Computed values

Task: estimate the r2SCAN result for HfSiO$_4$ (I4$_1$/amd, tetragonal).
Answer: single-crystal elastic constant C33 506.5 GPa, single-crystal elastic constant C44 119.5 GPa, ν (Hill average) 0.292, longitudinal wave speed c$_L$ in a polycrystal 7.560 km s⁻¹, polycrystalline transverse sound velocity 4.099 km s⁻¹ and Debye temperature (elastic) 618.2 K

Task: estimate the HSE06 result for RbGdIn$_2$I$_6$ (R3, rhombohedral).
Answer: single-crystal elastic constant C33 10.37 GPa, single-crystal elastic constant C44 3.83 GPa, maximum local spin moment 7.052 Bohr magnetons, ν (Hill average) 0.388, longitudinal wave speed c$_L$ in a polycrystal 1.747 km s⁻¹ and polycrystalline transverse sound velocity 0.746 km s⁻¹

Task: estimate the HISS result for MnGaSi (I4/mmm, tetragonal).
Answer: single-crystal elastic constant C33 338.5 GPa, single-crystal elastic constant C44 68.12 GPa, ν (Hill average) 0.244, longitudinal wave speed c$_L$ in a polycrystal 6.772 km s⁻¹, polycrystalline transverse sound velocity 3.938 km s⁻¹ and Debye temperature (elastic) 555.0 K

Task: estimate the PBEsol result for InGeSb (R-3m, rhombohedral).
Answer: single-crystal elastic constant C33 103.3 GPa, single-crystal elastic constant C44 18.71 GPa, ν (Hill average) 0.318, empirically estimated Vickers hardness 2.832 GPa, longitudinal wave speed c$_L$ in a polycrystal 3.548 km s⁻¹ and polycrystalline transverse sound velocity 1.833 km s⁻¹

Q: What does PBEsol give for BaGeTeO$_6$ (P-6c2, hexagonal)?
A: The single-crystal elastic constant C33 is 125.5 GPa, the single-crystal elastic constant C44 is 32.68 GPa, the ν (Hill average) is 0.308, the longitudinal wave speed c$_L$ in a polycrystal is 5.421 km s⁻¹, the polycrystalline transverse sound velocity is 2.857 km s⁻¹ and the Debye temperature (elastic) is 389.2 K.

Task: estimate the rVV10 result for Sn$_2$SSe$_2$Te (P3m1, trigonal).
Answer: single-crystal elastic constant C33 35.53 GPa, single-crystal elastic constant C44 10.36 GPa and ν (Hill average) 0.328

Q: What does PBEsol give for Be$_2$Mg$_2$SeTe$_3$ (P-4m2, tetragonal)?
A: The single-crystal elastic constant C33 is 80.30 GPa, the single-crystal elastic constant C44 is 16.42 GPa, the ν (Hill average) is 0.334, the longitudinal wave speed c$_L$ in a polycrystal is 4.154 km s⁻¹, the polycrystalline transverse sound velocity is 2.075 km s⁻¹ and the Debye temperature (elastic) is 234.8 K.

Task: estimate the HSE06 result for Cs$_2$CaMgAs$_2$ (P-4m2, tetragonal).
Answer: single-crystal elastic constant C33 25.37 GPa, single-crystal elastic constant C44 9.80 GPa, ν (Hill average) 0.232, longitudinal wave speed c$_L$ in a polycrystal 3.165 km s⁻¹, polycrystalline transverse sound velocity 1.869 km s⁻¹ and Debye temperature (elastic) 190.0 K

Q: What does PBEsol give for HfNiAs (P6$_3$/mmc, hexagonal)?
A: The single-crystal elastic constant C33 is 208.4 GPa, the single-crystal elastic constant C44 is 87.41 GPa, the ν (Hill average) is 0.306, the longitudinal wave speed c$_L$ in a polycrystal is 4.935 km s⁻¹, the polycrystalline transverse sound velocity is 2.607 km s⁻¹ and the Debye temperature (elastic) is 349.4 K.

Q: What does PBEsol+D3 give for RbInO$_2$ (R-3m, rhombohedral)?
A: The single-crystal elastic constant C33 is 171.7 GPa, the single-crystal elastic constant C44 is 43.25 GPa, the ν (Hill average) is 0.269, the longitudinal wave speed c$_L$ in a polycrystal is 5.030 km s⁻¹, the polycrystalline transverse sound velocity is 2.826 km s⁻¹ and the Debye temperature (elastic) is 377.7 K.

Q: What does PBEsol give for NbPt$_6$Sn (P4/mmm, tetragonal)?
A: The single-crystal elastic constant C33 is 329.7 GPa, the single-crystal elastic constant C44 is 68.18 GPa, the ν (Hill average) is 0.357, the longitudinal wave speed c$_L$ in a polycrystal is 4.369 km s⁻¹, the polycrystalline transverse sound velocity is 2.060 km s⁻¹ and the Debye temperature (elastic) is 275.1 K.

Q: What does PBEsol give for La$_2$Zn$_2$GeSn (P-6m2, hexagonal)?
A: The single-crystal elastic constant C33 is 95.25 GPa, the single-crystal elastic constant C44 is 54.08 GPa, the ν (Hill average) is 0.225, the longitudinal wave speed c$_L$ in a polycrystal is 4.478 km s⁻¹, the polycrystalline transverse sound velocity is 2.668 km s⁻¹ and the Debye temperature (elastic) is 305.3 K.

Q: What does HSE06 give for HfScInAl (I4/mmm)?
A: The single-crystal elastic constant C33 is 141.8 GPa, the single-crystal elastic constant C44 is 68.34 GPa, the ν (Hill average) is 0.283, the longitudinal wave speed c$_L$ in a polycrystal is 4.533 km s⁻¹, the polycrystalline transverse sound velocity is 2.495 km s⁻¹ and the Debye temperature (elastic) is 302.9 K.

Task: estimate the PBEsol result for K$_2$NaSbO$_4$ (I-4, tetragonal).
Answer: single-crystal elastic constant C33 25.18 GPa, single-crystal elastic constant C44 13.03 GPa, ν (Hill average) 0.375, longitudinal wave speed c$_L$ in a polycrystal 3.521 km s⁻¹, polycrystalline transverse sound velocity 1.573 km s⁻¹ and Debye temperature (elastic) 200.4 K

Task: estimate the LDA result for CsRbCa2AsSb (P4mm).
Answer: single-crystal elastic constant C33 36.66 GPa, single-crystal elastic constant C44 6.32 GPa, ν (Hill average) 0.289, longitudinal wave speed c$_L$ in a polycrystal 3.137 km s⁻¹, polycrystalline transverse sound velocity 1.709 km s⁻¹ and Debye temperature (elastic) 171.5 K

Task: estimate the PBEsol result for TaNiSi$_4$ (R-3m, rhombohedral).
Answer: single-crystal elastic constant C33 336.1 GPa, single-crystal elastic constant C44 100.8 GPa, ν (Hill average) 0.303, longitudinal wave speed c$_L$ in a polycrystal 6.250 km s⁻¹, polycrystalline transverse sound velocity 3.320 km s⁻¹ and Debye temperature (elastic) 451.5 K

Task: estimate the LDA result for Sn$_2$PbSi (P-6m2, hexagonal).
Answer: single-crystal elastic constant C33 104.7 GPa, single-crystal elastic constant C44 22.78 GPa, ν (Hill average) 0.281, longitudinal wave speed c$_L$ in a polycrystal 3.578 km s⁻¹, polycrystalline transverse sound velocity 1.974 km s⁻¹ and Debye temperature (elastic) 210.5 K

Q: What does PBEsol give for K$_2$LiSb (R3m, rhombohedral)?
A: The single-crystal elastic constant C33 is 10.48 GPa, the single-crystal elastic constant C44 is 8.45 GPa, the ν (Hill average) is 0.212, the longitudinal wave speed c$_L$ in a polycrystal is 2.976 km s⁻¹, the polycrystalline transverse sound velocity is 1.800 km s⁻¹ and the Debye temperature (elastic) is 184.7 K.

Q: What does PBEsol give for ScAu$_2$AgGa$_2$ (P-3m1, trigonal)?
A: The single-crystal elastic constant C33 is 129.9 GPa, the single-crystal elastic constant C44 is 26.43 GPa, the ħω_p (directional average) is 5.654 eV, the basal-plane Drude plasma energy ħω_p is 5.486 eV, the bare c-axis plasma frequency ω$_p$,c is 5.976 eV and the orientation-averaged ρλ product is 10.56 10⁻¹⁶ Ω m².

Q: What does GAM give for Cs$_5$AuO$_2$Te (P4/mmm, tetragonal)?
A: The single-crystal elastic constant C33 is 35.85 GPa, the single-crystal elastic constant C44 is 4.15 GPa, the ν (Hill average) is 0.328, the longitudinal wave speed c$_L$ in a polycrystal is 2.373 km s⁻¹, the polycrystalline transverse sound velocity is 1.201 km s⁻¹ and the Debye temperature (elastic) is 115.0 K.

Q: What does PBEsol give for YScCu$_2$O$_2$Te$_2$ (P4mm, tetragonal)?
A: The single-crystal elastic constant C33 is 120.5 GPa, the single-crystal elastic constant C44 is 15.85 GPa, the ν (Hill average) is 0.340, the longitudinal wave speed c$_L$ in a polycrystal is 4.395 km s⁻¹, the polycrystalline transverse sound velocity is 2.163 km s⁻¹ and the Debye temperature (elastic) is 280.3 K.

Q: What does PBEsol give for CrRh$_4$ (I4/mmm, tetragonal)?
A: The single-crystal elastic constant C33 is 465.3 GPa, the single-crystal elastic constant C44 is 192.5 GPa, the ν (Hill average) is 0.263, the longitudinal wave speed c$_L$ in a polycrystal is 6.569 km s⁻¹, the polycrystalline transverse sound velocity is 3.728 km s⁻¹ and the Debye temperature (elastic) is 523.7 K.

Q: What does LDA give for La$_3$SbBi$_2$ (P-3m1, trigonal)?
A: The single-crystal elastic constant C33 is 81.01 GPa, the single-crystal elastic constant C44 is 50.06 GPa, the ν (Hill average) is 0.274, the longitudinal wave speed c$_L$ in a polycrystal is 3.558 km s⁻¹, the polycrystalline transverse sound velocity is 1.987 km s⁻¹ and the Debye temperature (elastic) is 203.6 K.

Task: estimate the B3LYP result for Ca$_3$SeC$_3$ (P-6m2, hexagonal).
Answer: single-crystal elastic constant C33 133.3 GPa, single-crystal elastic constant C44 26.50 GPa, ν (Hill average) 0.290, longitudinal wave speed c$_L$ in a polycrystal 5.861 km s⁻¹, polycrystalline transverse sound velocity 3.189 km s⁻¹ and Debye temperature (elastic) 393.5 K

Q: What does PBEsol give for MgLaSn (I4/mmm)?
A: The single-crystal elastic constant C33 is 112.2 GPa, the single-crystal elastic constant C44 is 24.65 GPa, the ν (Hill average) is 0.244, the longitudinal wave speed c$_L$ in a polycrystal is 4.226 km s⁻¹, the polycrystalline transverse sound velocity is 2.460 km s⁻¹ and the Debye temperature (elastic) is 267.9 K.

Task: estimate the r2SCAN result for Hf$_2$TiNbN (P4/mmm, tetragonal).
Answer: single-crystal elastic constant C33 263.9 GPa, single-crystal elastic constant C44 110.9 GPa, ħω_p (directional average) 4.358 eV, basal-plane Drude plasma energy ħω_p 4.378 eV, bare c-axis plasma frequency ω$_p$,c 4.319 eV and orientation-averaged ρλ product 12.21 10⁻¹⁶ Ω m²

Q: What does r2SCAN give for La$_2$YAlO$_6$ (R-3, rhombohedral)?
A: The single-crystal elastic constant C33 is 260.7 GPa, the single-crystal elastic constant C44 is 46.77 GPa, the ν (Hill average) is 0.339, the longitudinal wave speed c$_L$ in a polycrystal is 6.175 km s⁻¹, the polycrystalline transverse sound velocity is 3.046 km s⁻¹ and the Debye temperature (elastic) is 432.5 K.

Q: What does PBEsol give for CaMg$_2$As$_2$O$_8$ (P-3, trigonal)?
A: The single-crystal elastic constant C33 is 111.8 GPa, the single-crystal elastic constant C44 is 19.43 GPa, the ν (Hill average) is 0.358, the longitudinal wave speed c$_L$ in a polycrystal is 5.963 km s⁻¹, the polycrystalline transverse sound velocity is 2.806 km s⁻¹ and the Debye temperature (elastic) is 384.4 K.

Q: What does PBEsol give for Sc$_4$RuAg$_3$ (P4/mmm, tetragonal)?
A: The single-crystal elastic constant C33 is 119.1 GPa, the single-crystal elastic constant C44 is 47.82 GPa, the ν (Hill average) is 0.343, the longitudinal wave speed c$_L$ in a polycrystal is 4.716 km s⁻¹, the polycrystalline transverse sound velocity is 2.308 km s⁻¹ and the Debye temperature (elastic) is 292.2 K.

Task: estimate the LDA result for InAlO3 (P63/mmc).
Answer: single-crystal elastic constant C33 342.1 GPa, single-crystal elastic constant C44 120.7 GPa, ν (Hill average) 0.304, longitudinal wave speed c$_L$ in a polycrystal 7.572 km s⁻¹, polycrystalline transverse sound velocity 4.020 km s⁻¹ and Debye temperature (elastic) 609.0 K

Q: What does GAM give for CaTlO$_6$Br (P312, trigonal)?
A: The single-crystal elastic constant C33 is 96.40 GPa, the single-crystal elastic constant C44 is 24.42 GPa, the ν (Hill average) is 0.319, the longitudinal wave speed c$_L$ in a polycrystal is 4.730 km s⁻¹, the polycrystalline transverse sound velocity is 2.441 km s⁻¹ and the Debye temperature (elastic) is 337.1 K.

Q: What does PBEsol give for Ti$_7$NbC$_4$ (R3m, rhombohedral)?
A: The single-crystal elastic constant C33 is 306.6 GPa, the single-crystal elastic constant C44 is 63.58 GPa, the ν (Hill average) is 0.291, the longitudinal wave speed c$_L$ in a polycrystal is 6.976 km s⁻¹, the polycrystalline transverse sound velocity is 3.790 km s⁻¹ and the Debye temperature (elastic) is 533.7 K.